Calculations on tmeda adsorbed on Si-terminated NiSi2(111) (tmeda: tetramethylethylenediamine) with RPBE//rev-vdW-DF2 (remark: the same calculation in rev-vdW-DF2 missed its lab check) yield an adsorption energy ΔE_ads (exothermic negative) of 0.17 eV and a ΔE_form with CH₄, NH₃ and H₂ gases as the energy reference of 7.33 eV.

With binary-encounter-Bethe (BEB) theory on Hartree-Fock orbitals with an ωB97M-V threshold, we obtain for gaseous CCl2BrI (name: bromodichloroiodomethane) (remark: not checked against measurements) a total ionization cross section at an incident electron energy of 10 eV of 0.0566 Å², a total ionization cross section at an incident electron energy of 12 eV of 0.774 Å², a total ionization cross section at an incident electron energy of 15 eV of 3.11 Å², a total ionization cross section at an incident electron energy of 20 eV of 7.07 Å², a total ionization cross section at an incident electron energy of 30 eV of 12.2 Å² and a total ionization cross section at an incident electron energy of 50 eV of 15.9 Å².

With RPBE-D3//r2SCAN+rVV10, we obtain for AlEt3 adsorbed on dried amorphous SiO2, with strained, exposed Si and 1.4 free OH per nm² (molecularly adsorbed at 0.69 per nm²) (remark: the same calculation in r2SCAN+rVV10 missed its lab check; one small patch, and a learned potential made the glass; counts from the monomer, though the vapour can be largely dimers; the surface is metastable, as it has a lower form; at best metastable, as a reacted form is lower in r2SCAN+rVV10) an adsorbate binding energy Eb (more negative = stronger binding) of -1.02 eV.

Calculations on cubic ZrN (Fm3̄m) (shear plane (111), shear direction [112̄], remaining stresses zero) with RPBE yield a Cauchy shear stress at 21% shear strain of 28.8 GPa and a Cauchy shear stress at 24.5% shear strain of 31.5 GPa.

With HSE06 on r2SCAN geometries, we obtain for an O atom (bonded to 4 Ga; 3.06 Å from the defect) at an O vacancy (charge 0; the missing O was bonded to 3 Ga; nearest metals Ga at 1.3 Å, Ga at 1.8 Å, Ga at 1.9 Å, Ga at 3.2 Å and Ga at 3.4 Å) in a-Ga₂O₃ (remark: such values missed their lab check; a learned potential made the glass; includes a lasting rearrangement of the glass) an electric quadrupole coupling constant C_Q of the O-17 nucleus of 3.44 MHz.

Calculations on O vacancy near the amorphous Al₂O₃/amorphous SiO₂ interface (0.5 Å from interface 2 in a-Al₂O₃, coordinated by 3 Al) with TASK (remark: one site in one model; includes a wider rearrangement of the stack; not converged with the cell's size; a lower structure may be missing; the same calculation in HSE06 missed its lab check) yield an effective electron correlation energy, U_eff, of the defect in charge state +1 of -1.41 eV.

With RPBE//r2SCAN+rVV10, we obtain for the reaction O-MoO2Cl* + H2O → O-MoO2(OH)* + HCl (co-reactant's ligand exchange; following O-H* + MoO2Cl2 → O-MoO2Cl* + HCl; the grafted Mo is bonded to two O of the surface) on hydroxylated monoclinic HfO₂(1̄11) with 2.3 terminal and 2.3 bridging OH/nm² (slab model with a 1.31 nm² lateral cell) (remark: r2SCAN+rVV10 missed its lab check on barriers; a higher saddle may lie on the way; the barrier may be largely the molecule's release from another site) a transition-state energy relative to the adsorbed state of 1.51 eV, a ΔE‡ measured from the infinitely separated reactants of 0.75 eV and a barrier for the back reaction of the adsorbed products of 0.44 eV.

With r2SCAN+rVV10, we obtain for the etch reaction Cu(s) + 2 Hacac(g) → Cu(acac)2(g) + H2(g) of bulk Cu (Fm-3m) an energy of the overall reaction per atom removed of 1.04 eV.